Computed values

compound; symmetry; case; theory; remark; defect formation energy [eV]
indium gallium antimonide (In2Ga5Sb7); P1; neutral Ga_In (site 1 of 2), supercell size: 28 atoms, reference: pure elements; r²SCAN+D3(BJ); -; -0.02
MgRh4In3; I4/mmm; neutral Mg-on-In antisite (site 1 of 2), 32-atom cell, from the pure elements; r²SCAN+SOC; doubtful: it includes the strain energy of another functional's geometry; 0.11
zirconium cobalt nickel silicide (Zr2CoNi3Si4); P-4m2; neutral V_Ni (4-fold site), supercell size: 40 atoms, reference: pure elements; MACE-MPA-0 (machine-learned potential); -; 1.86
ordered Sn0.0625Ge0.9375; R3m; neutral V_Ge (site 2 of 15), 48-atom host supercell, Sn-rich regime; r²SCAN; doubtful; 2.77
La2YNi; Pnma; neutral La-on-Y antisite, 32-atom cell, from the pure elements; GAM; doubtful: it includes the strain energy of another functional's geometry; 0.09
Sc2HfRu3 intermetallic; P4/mmm; neutral H_i, supercell size: 24 atoms, reference: pure elements; PET-MAD-S 1.6 (machine-learned potential); -; -0.48
tantalum vanadium silicide (TaV2Si6); C222; neutral v_Ta, supercell size: 36 atoms, reference: pure elements; MACE-MPA-0 (machine-learned potential); -; 3.29
BaO8Cl2; Fddd; neutral V_O (2-fold site), supercell size: 44 atoms, reference: pure elements; r²SCAN+D3(BJ); -; 0.40